Simulation summary

Within r2SCAN+rVV10, Si(OEt)4 adsorbed on bare Ru(0001) (molecular adsorption, coverage 0.99 nm⁻²) is found to have a shortest bond length between an O atom of the adsorbate and an Ru atom of the surface of 2.31 angstrom, a largest C-O bond length change, adsorbed minus free molecule of 0.031 angstrom, a largest Si-O bond length change, adsorbed minus free molecule of 0.014 angstrom and a largest C-C bond length change upon adsorption of -0.010 angstrom.